Calculated properties

ScZrIrAg (space group F4̄3m) by r2SCAN meta-GGA -> mean Bader basin volume (Sc) 10.5 Å³, mean Bader basin volume (Zr) 14.1 Å³, mean Bader basin volume (Ir) 28.2 Å³, mean Bader basin volume (Ag) 20.9 Å³
RuIrSi₂ (space group Cm) by r2SCAN meta-GGA -> plasma frequency 4.02 eV, rms Fermi velocity 5.20 ×10⁵ m/s, resistivity times mean free path 17.4 ×10⁻¹⁶ Ω m², lowest plasma frequency 2.81 eV, highest plasma frequency 4.99 eV, resistivity times mean free path along best axis 11.2 ×10⁻¹⁶ Ω m²